Computed values

Au2GaSn2 (Cmc2_1, orthorhombic) | DFT (r2SCAN) | cell parameter a 4.295 Å | b 13.06 Å | cell parameter along the c axis 8.577 Å | density ρ 9.675 g/cc | mean nearest-neighbour distance 2.684 Å | smallest interatomic separation 2.624 Å